{"compound": "3C-SiC", "space_group": "F-43m", "system": "Pb on C's site", "method": "r²SCAN", "remark": "this charge state isn't settled", "Bader charge on Pb for defect charge state q = +3 [e]": -0.38, "Bader charge on Pb for defect charge state q = +2 [e]": -0.78}
{"compound": "α-Al2O3", "space_group": "R-3c", "system": "Pb(Al)", "method": "r²SCAN", "Bader charge on Pb for defect charge state q = +1 [e]": 2.24, "Bader charge on Pb for defect charge state q = 0 [e]": 1.76, "Bader charge on Pb for defect charge state q = -1 [e]": 1.36}
{"compound": "CuAu-I AlAs2Ga", "system": "Pb(Al), ordered phase of the alloy", "method": "r²SCAN", "Bader charge on Pb for defect charge state q = +1 [e]": 0.61, "Bader charge on Pb for defect charge state q = 0 [e]": 0.59, "Bader charge on Pb for defect charge state q = -1 [e]": 0.58}
{"compound": "zincblende AsGa", "system": "Pb(Ga)", "method": "r²SCAN", "Bader charge on Pb for defect charge state q = +1 [e]": 0.60, "Bader charge on Pb for defect charge state q = 0 [e]": 0.57}
{"compound": "h-BN", "system": "Pb(B)", "method": "r2SCAN+rVV10", "Bader charge on Pb for defect charge state q = +1 [e]": 1.76, "Bader charge on Pb for defect charge state q = -1 [e]": 1.12}
{"compound": "HfZrO4", "space_group": "P-1", "system": "Pb on Zr's site, an ordered alloy", "method": "r²SCAN", "Bader charge on Pb for defect charge state q = 0 [e]": 2.23, "Bader charge on Pb for defect charge state q = -2 [e]": 1.42}
{"compound": "orthorhombic HfO2", "space_group": "Pca21", "system": "Pb(Hf)", "method": "r²SCAN", "remark": "this charge state isn't settled", "Bader charge on Pb for defect charge state q = +2 [e]": 2.19}
{"compound": "wurtzite OZn", "space_group": "P63mc", "system": "Pb(Zn)", "method": "r²SCAN", "Bader charge on Pb for defect charge state q = +2 [e]": 1.94, "Bader charge on Pb for defect charge state q = +1 [e]": 1.59, "Bader charge on Pb for defect charge state q = 0 [e]": 1.31}
{"compound": "β-PbF2 (111) facet", "system": "top Pb atom (originally bonded to 7 F) carrying 1 OCH3 (the surface has 1 F fewer), cell area 1.35 nm²", "method": "r2SCAN+rVV10", "atomic charge of Pb from Bader analysis [e]": 1.51, "Q_Bader(ligands, total) [e]": -0.71, "outward atomic displacement of Pb [Å]": 0.06, "minimum bond length of the Pb atom to the surface [Å]": 2.25, "number of bonds still linking the Pb atom to the surface": 4}
{"compound": "wurtzite GaN", "space_group": "P63mc", "system": "Pb(Ga)", "method": "r²SCAN", "remark": "this charge state isn't settled", "Bader charge on Pb for defect charge state q = +1 [e]": 1.62, "Bader charge on Pb for defect charge state q = -1 [e]": 1.01}